Calculated properties

Calculations on Cs2AuTl2In4 intermetallic (I4/mmm, #139) with DFT (PBEsol) yield a magnetization M of 0.0 μB/atom.

Calculations on Ti2O3F2 (Cmmm) with r²SCAN+U+rVV10 yield a cell volume per atom of 13 Å³ per atom.

With r²SCAN+rVV10, we obtain for the (103) surface of RhCuZn2Sb2 (I-42d) a γ_surf of 1.2 J m⁻².

Calculations on Hf3SnO8 (P-1) with r²SCAN, of the electrons alone, at long wavelengths yield a birefringence Δn of 0.086 and a refractive index n of 2.120.

Calculations on As_{Se} in ordered BSe0.5S0.5 (R3m, #160) with the study of a defect in HSE06 (with r²SCAN+rVV10's lattice and size correction) yield a defect acceptor ionization energy EA − EV calculated with HSE06 of 0.48 eV and a deepest defect energy level above the VBM or below the CBM, whichever is closer (DFT-HSE06) of 0.48 eV.

Calculations on the lithium magnesium telluride Li6MgTe4 (P-4m2, #115) with r2SCAN meta-GGA yield a formation energy from the elements of -1.1 eV per atom.

Calculations on Sr3SnO (P63/mmc) with r2SCAN meta-GGA yield a shear modulus G of 36 GPa and a Young's modulus (Y) of 85 GPa.

Calculations on Bi3GeVMoO12 (Fdd2, #43) with r2SCAN meta-GGA yield a cell volume per atom of 15 Å³ per atom.

With r²SCAN+rVV10, we obtain for the (001) surface of BeCrV5B7As2O32 (P2) (remark: from the mean of two faces 1.4 eV apart) a semilocal ionisation potential IP = E_vac − EV of 9.27 eV and a CBM depth below vacuum (semi-local functional) of 6.96 eV.

Calculations on Pd5Tl3 intermetallic (P-3m1, #164) with r2SCAN meta-GGA yield a crystallographic density Dx of 13.38 g/cc, an energy relative to the most stable decomposition products of 79 meV per atom, a cohesive energy of 3.53 eV per atom and a total DOS at the Fermi energy of 0.35 per eV per atom.

With r2SCAN meta-GGA, we obtain for Ca3Pd4Pb13 intermetallic (P42/mmc, #131) a magnetization M of 0.0 μB/atom.

With r2SCAN meta-GGA, we obtain for the (001) surface plane of ScGa3Al2 intermetallic (P-4m2, #115) an electron work function of 4.2 eV.

Calculations on the (100) surface plane of cobalt ruthenium aluminum silicide CoRuAlSi (P4/nmm, #129) (sites: 1) with RPA, on RPBE's structures yield a RPA adsorption energy of H of -0.49 eV.

With r²SCAN+rVV10, we obtain for Co(SCN)2 (C2/m, #12) a formation energy from the elements of 0.1 eV per atom. Experimentally, it has a formation enthalpy of 101 kJ/mol (298 K).

Calculations on the erbium rhodium silicide Er2RhSi3 (Fmmm, #69) with r²SCAN+rVV10 yield a formation energy from the elements of -1.0 eV per atom.

With r²SCAN+rVV10, we obtain for BAsO3 (R3, #146) a cell volume per atom of 13 Å³ per atom.

With r²SCAN+rVV10, we obtain for the indium selenide In2Se3 (Cm, #8) a shear modulus G of 15 GPa and a Young's modulus (Y) of 40 GPa.

With r2SCAN meta-GGA, we obtain for the (001) surface of YbNiInGa (Pnma) (remark: on (001), next to Ga, In and Yb) a dissociative chemisorption energy of H2 with fragments on neighbouring sites at the r²SCAN level of -0.33 eV.

With r2SCAN meta-GGA, we obtain for interstitial O in Hf9Re4B (P63/mmc) an interstitial oxygen binding energy of 5.96 eV, a change in cell volume induced by one extra oxygen atom of 0.4 Å3 and a change in total magnetization of the cell upon insertion of one O atom of 0.00 μB.

Calculations on Mn2Ir3Au2 intermetallic (I4/mmm, #139) with r2SCAN meta-GGA yield a crystallographic density Dx of 16.98 g/cc, an energy relative to the most stable decomposition products of 53 meV per atom, a cohesive energy of 5.18 eV per atom and a total DOS at the Fermi energy of 0.44 per eV per atom.

With DFT (PBEsol), we obtain for the (10-12) surface plane of scandium indium nitride Sc2InN (P63/mmc, #194) a γ_surf of 1.5 J m⁻².

Calculations on La2HfZrTa2O12 (Pc) with r2SCAN meta-GGA yield a crystallographic density Dx of 7.56 g/cc and a cohesive energy of 7.49 eV per atom.

With r2SCAN meta-GGA, we obtain for the (10-10) surface plane of ErNiAl intermetallic (P-62m, #189) (non-spin-polarized) a γ_surf of 1.6 J m⁻².

With r2SCAN meta-GGA, we obtain for a neutral O vacancy in CsVTeO6 (Ima2) a vacancy-induced change in total magnetic moment of 0.00 μB.

Calculations on GeSiSb2As2 (Pnma, #62) with r2SCAN meta-GGA yield a crystallographic density Dx of 4.81 g/cc, an energy relative to the most stable decomposition products of 31 meV per atom and a cohesive energy of 3.26 eV per atom.

With r2SCAN meta-GGA, we obtain for Fe2TaAl intermetallic (I4/mmm, #139) a cell volume per atom of 13 Å³ per atom.

Calculations on Sr5Ga2Ge (I4/mcm) with r2SCAN meta-GGA (remark: the magnetic order is undecided) yield a highest magnetic moment on any atom of 0.07 μB, a magnetic polarization J of 0.06 T and an absolute spin polarisation at the Fermi level of 62 %.

With G0W0 with spin-orbit coupling, we obtain for NbSbO5 (P-1) a calculated VBM–CBM gap of 4.5 eV.

With r²SCAN+rVV10, we obtain for Y3Pt5Bi5 intermetallic (R3m, #160) a formation energy from the elements of -0.7 eV per atom.

Calculations on the cobalt silicide Co7Si18 (R-3m, #166) with r2SCAN meta-GGA yield a crystallographic density Dx of 4.51 g/cc, an energy relative to the most stable decomposition products of 37 meV per atom, a cohesive energy of 4.98 eV per atom and a total DOS at the Fermi energy of 0.25 per eV per atom.

Calculations on the nickel gallium germanide Ni4Ga2Ge5 (R3m, #160) with r2SCAN meta-GGA yield a crystallographic density Dx of 7.62 g/cc, an energy relative to the most stable decomposition products of 57 meV per atom, a cohesive energy of 4.16 eV per atom and a total DOS at the Fermi energy of 0.35 per eV per atom.

With r2SCAN meta-GGA, we obtain for the lutetium magnesium hafnium oxide Lu2MgHfO6 (P21/c, #14) a cell volume per atom of 12 Å³ per atom.